Simulation summary

| compound | system | method | remark | mean bond distance between the oxygen atom and its first neighbours [angstrom] | shortest bond length around O [angstrom] | max. O NN distance [angstrom] | displacement of the O atom from its ideal lattice site [angstrom] | avg. NN bond length of the replaced host atom (undoped) [angstrom] | computed shift in band-gap energy when only the dopants' lattice strain is included [eV] |
|---|---|---|---|---|---|---|---|---|---|
| bulk Si (Fd-3m) containing O_Si defects at a site fraction of 0.781% (3.9×10²⁰ cm⁻³) | periodic array of neutral dopants, at the undoped r2SCAN lattice, site symmetry mm2 | r²SCAN | not checked against measurements | 2.373 | 1.692 | 3.055 | 1.06 | 2.357 | -0.007 |